Calculated properties

Calculations on Ca3ZnIn3Ge2 in P-62m with r2SCAN meta-GGA yield a second-order elastic constant C11 of 97.2 GPa, a second-order elastic constant C12 of 40.6 GPa, a second-order elastic constant C13 of 24.1 GPa, a second-order elastic constant C33 of 106 GPa and a second-order elastic constant C44 of 35.7 GPa. Calculations on CaGeSe2 in Pmn21 with r2SCAN+rVV10 yield a second-order elastic constant C11 of 104 GPa, a second-order elastic constant C12 of 14.9 GPa, a second-order elastic constant C13 of 43.3 GPa, a second-order elastic constant C22 of 126 GPa, a second-order elastic constant C23 of 11.8 GPa and a second-order elastic constant C33 of 79.3 GPa.